First-principles data

DFT-PBEsol predicts that the (11-20) face of N2SiZn (P3m1, no. 156) (d_slab = 7.6 Å) has a surface energy of 1.21 J/m2.
DFT-PBE gives the (110) face of L10 FeNi (d_slab = 8.7 Å) (remark: doubtful: it includes the strain energy of another functional's geometry) a surface energy of 2.37 J/m2.
DFT-PBEsol predicts that the (100) face of ordered W0.5Mo0.5 (Cmmm, no. 65) (d_slab = 9.4 Å) has a surface energy of 3.96 J/m2.
PET-OMAD-S (machine-learned potential) gives the (11-20) face of Cd3S3Se2Zn2 (R3m, no. 160) (d_slab = 8.1 Å) a surface energy of 0.39 J/m2.
DFT-PBE predicts that the (100) face of CdHf4Pd (C2/m, no. 12) (d_slab = 17.8 Å) has a surface energy of 2.64 J/m2.
DFT (LDA) predicts that the (010) face of MnP-type TeZr (d_slab = 7.5 Å) has a surface energy of 1.18 J/m2.
PET-OMat-S (machine-learned potential) gives the (100) face of ordered PtGe0.5Si0.5 (Pmn21, no. 31) (d_slab = 3.6 Å) a surface energy of 0.83 J/m2.
DFT-PBE predicts that the (010) face of Pb2S2SeSn (Cm, no. 8) (d_slab = 6.4 Å) has a surface energy of 0.37 J/m2.
DFT-PBEsol predicts that the (110) face of rock salt PbSe (d_slab = 4.4 Å) has a surface energy of 0.28 J/m2.
DFT (LDA) predicts that the (110) surface of TiSnS4 (Imma) (10.0 Å film) has a surface energy of 0.45 J/m2.
DFT-PBE gives the (110) surface of B2 IrAl (Pm-3m) (8.4 Å film) (remark: doubtful: it includes the strain energy of another functional's geometry) a surface energy of 1.90 J/m2.
SevenNet-0 (machine-learned potential) predicts that the (110) face of AuCoSi2 (Pmc21, no. 26) (d_slab = 9.0 Å) has a surface energy of 0.73 J/m2.
rev-vdW-DF2 gives the (100) face of matlockite-type BaClF (P4/nmm, no. 129) (d_slab = 6.6 Å) (remark: doubtful: it includes the strain energy of another functional's geometry) a surface energy of 0.60 J/m2.
DFT-PBEsol predicts that the (11-20) face of NiRu (R-3m, no. 166) (d_slab = 9.1 Å) has a surface energy of 2.96 J/m2.
DFT-r2SCAN predicts that the (110) face of GeNiPdSi (Pmm2, no. 25) (d_slab = 4.6 Å) (remark: doubtful: it includes the strain energy of another functional's geometry) has a surface energy of 0.79 J/m2.
WC predicts that the (11-20) face of CdSeTeZn (R3m, no. 160) (d_slab = 4.3 Å) (remark: doubtful: it includes the strain energy of another functional's geometry) has a surface energy of 0.27 J/m2.
DFT-PBE predicts that the (010) face of ordered Zr0.5Hf0.5O2 (P21/m, no. 11) (d_slab = 3.4 Å) (remark: doubtful: it includes the strain energy of another functional's geometry) has a surface energy of 0.89 J/m2.
DFT-PBE predicts that the (110) face of FeS2Se2Ti2 (C2/m, no. 12) (d_slab = 9.7 Å) (remark: doubtful: it includes the strain energy of another functional's geometry) has a surface energy of 0.72 J/m2.
TPSS predicts that the (100) face of BrClTi (P4/nmm, no. 129) (d_slab = 11.5 Å) (remark: doubtful: it includes the strain energy of another functional's geometry) has a surface energy of 0.13 J/m2.
PET-OMAD-S (machine-learned potential) predicts that the (110) face of half-Heusler GePtTi (d_slab = 6.3 Å) has a surface energy of 2.00 J/m2.
revPBE+D3(BJ) predicts that the (11-20) face of hexagonal CdTe (P63mc, no. 186) (d_slab = 4.6 Å) (remark: doubtful: it includes the strain energy of another functional's geometry) has a surface energy of 0.39 J/m2.
DFT-PBE predicts that the (11-20) face of CGeSiSn (P3m1, no. 156) (d_slab = 7.5 Å) has a surface energy of 0.78 J/m2.
DFT-PBEsol gives the (001) face of NaSb (P21/c, no. 14) (d_slab = 5.5 Å) a surface energy of 0.23 J/m2.
SevenNet-l3i5 (machine-learned potential) predicts that the (100) surface of In3Al2As2Sb3 (Imm2) (8.9 Å film) has a surface energy of 0.39 J/m2.
DFT-PBEsol gives the (11-20) face of CdMgSSe (P3m1, no. 156) (d_slab = 6.3 Å) a surface energy of 0.45 J/m2.
DFT-r2SCAN predicts that the (010) surface of In3PAsSb (Cm) (6.6 Å film) has a surface energy of 0.58 J/m2.
DFT (LDA) predicts that the (100) face of TlSe-type InTe (d_slab = 12.9 Å) (remark: doubtful: it includes the strain energy of another functional's geometry) has a surface energy of 0.25 J/m2.
PBE+D3 gives the (11-20) face of wurtzite AsGa (d_slab = 8.0 Å) (remark: doubtful: it includes the strain energy of another functional's geometry) a surface energy of 0.67 J/m2. In experiments on AsGa (F-43m), the surface energy is 0.76 J/m² (single crystal, (110) face, double cantilever beam).
PET-OMAD-S (machine-learned potential) gives the (001) face of P3Re (Pnma, no. 62) (d_slab = 7.8 Å) a surface energy of 2.10 J/m2.
DFT (LDA) predicts that the (11-20) face of Al2CS (R3m, no. 160) (d_slab = 6.8 Å) has a surface energy of 1.30 J/m2.
SevenNet-0 (machine-learned potential) gives the (100) face of Al4Ba (I4/mmm, no. 139) (d_slab = 13.7 Å) a surface energy of 0.56 J/m2.
PET-MAD-S 1.6 (machine-learned potential) gives the (11-20) face of AlInN3Sc (P3m1, no. 156) (d_slab = 9.4 Å) a surface energy of 2.28 J/m2.